Computed values

[r2SCAN+rVV10] La3Ni7Cu2 (C2/m): electronic density of states near the Fermi level (within about 0.4 eV) = 0.646 states/eV per atom
[HSE12s] (11-20) rubidium bisulfide surface (R3m), slab thickness = 10.3 Å: E_vac − E_CBM = 1.47 eV
[HSE06 hybrid DFT] GaAl2P3 (P3m1), Ge incorporated on the Ga sublattice (site 2 of 2), 1/8 substitution (remark: doubtful): calculated max. energy gap near EF = 1.248 eV, net spin magnetisation per cell = 0.500 μB, maximum site-projected spin moment = 0.077 μB
[r2SCAN meta-GGA] Au2Cu3 (Immm): heat of formation = -0.01 eV atom⁻¹
[HISS] (010) WSi2C3 surface (Imm2), slab thickness = 9.6 Å: electronic density of states near the Fermi level (within about 0.2 eV) = 0.148 states/eV per atom
[DFT (PBEsol)] (110) Y4NbN5 surface (I4), slab thickness = 10.6 Å: workfunction = 1.76 eV
[DFT (PBEsol)] YPdGe2 (P21/m) (remark: doubtful: it relaxed to a cell whose proportions differ from the given one's by over 8%): mean atomic volume = 19.0 Å³ per atom
[HSE06 hybrid DFT] (11-20) Mg2Cd3S4Se surface (R3m), slab thickness = 8.2 Å: calculated band gap = 2.97 eV
[HSE06 hybrid DFT] LaCuIn (P31m), Pb incorporated on the In sublattice, 1/9 substitution: electronic density of states near the Fermi level (within about 0.4 eV) = 0.509 states/eV per atom
[WC] (0001) Fe2Co3 surface (R-3m), slab thickness = 4.0 Å: net magnetization = 2.19 Bohr magnetons per atom
[PET-MAD-S 1.6 (machine-learned potential)] (110) Ir3ZnGa2 surface (P4/mmm), slab thickness = 6.4 Å: γ_surf = 1.89 J/m^2
[DFT (PBEsol)] Cu8In3Sn (Cm), neutral N interstitial, 36 atoms/cell: electronic density of states near the Fermi level (within about 0.4 eV) = 0.263 states/eV per atom
[HSE06 hybrid DFT] (110) CdZnS2 surface (Pmn21), slab thickness = 6.8 Å: mean nearest-neighbour (NN) spacing = 2.323 Å, slab thickness between the outermost nuclei = 5.100 Å, closest atom–atom distance = 2.224 Å
[DFT (PBEsol)] Sr4Ni4Sb3AsN2 (P1): electronic density of states near the Fermi level (within about 0.4 eV) = 0.575 states/eV per atom, enthalpy of mixing ΔH_mix from the C2/m end members Sr2Ni2As2N and Sr2Ni2Sb2N = 9.867 meV atom⁻¹
[DFT (PBEsol)] Mg3Pb4Se7 (C2/m): directionally averaged hole effective mass (harmonic mean) = 0.306 m_e, Hill-averaged shear modulus GH = 28.80 GPa, E_VRH = 73.13 GPa, VRH Poisson's ratio = 0.270, polycrystalline longitudinal elastic wave velocity vl = 3.645 km/s
[DFT (PBEsol)] Rb2Li4Br5Cl (C2): polycrystalline longitudinal elastic wave velocity vl = 3.189 km/s, S-wave velocity of the polycrystalline material = 1.733 km/s, θD from the mean sound velocity = 194.3 K